Simulation summary

Task: estimate the r2SCAN result for CCoGaMo in P6<sub>3</sub>mc.
Answer: density 8.334 g/cm³, mean distance to the nearest neighbour 2.131 Å, lattice constant a 2.983 Å, lattice constant c 12.24 Å and shortest distance from Mo to another atom 2.121 Å